Computed values

| Crystal | Case | Theory | Remark | Result |
|---|---|---|---|---|
| clean Si(001)-2×1 | reaction GeH3CH3(g) → GeH2CH3* + H* (dissociative adsorption) at the two atoms of one dimer (bare Si and bare Si), 2.36 nm² cell | transition-state theory on HSE06-D3(BJ)//r2SCAN+rVV10 | r2SCAN+rVV10 missed its lab check on barriers | log10 of the number of barrier crossings per second per free site from the gas at 1 Torr, 400 °C 4.4; log10 of the number of barrier crossings per second per free site from the gas at 1 Torr, 600 °C 3.8; log10 of the number of barrier crossings per second per free site from the gas at 1 Torr, 800 °C 3.5; log10 of the number of barrier crossings per second per free site from the gas at 1 Torr, 1000 °C 3.4; lg(k/s⁻¹), adsorbed state → TS, at 400 °C 9.9; lg(k/s⁻¹), adsorbed state → TS, at 600 °C 10.4 |
| SiO₂(101) surface in the α-cristobalite phase with a silanol number of 4.9 OH/nm² (single silanols) | etch step (*O)Si(CH3)3 + HF(g) → *OH + SiF(CH3)3(g) (HF breaking the last Si-O back bond), 1.63 nm² cell | transition-state theory on RPBE//r2SCAN+rVV10 | r2SCAN+rVV10 missed its lab check on barriers; a lower path may exist | decadic logarithm of the barrier-crossing frequency per vacant site in s⁻¹ from the gas at 1 Torr and 25 °C -17.9; decadic logarithm of the barrier-crossing frequency per vacant site in s⁻¹ from the gas at 1 Torr and 250 °C -9.3; decadic logarithm of the barrier-crossing frequency per vacant site in s⁻¹ from the gas at 1 Torr and 600 °C -4.7; log₁₀[k(25 °C)/s⁻¹] for reaction from the adsorbed complex -11.1; log₁₀[k(250 °C)/s⁻¹] for reaction from the adsorbed complex -0.7 |